Calculated properties

isolated neutral He–He diatomic system, lowest-lying state found, measured from the free-atom dissociation limit by scalar-relativistic LDA (remark: the same calculation in r2SCAN missed its lab check on noble gases' repulsion below 80 eV) -> V(r = 2 Å) 0.012 eV, V(r = 2.2 Å) -0.006 eV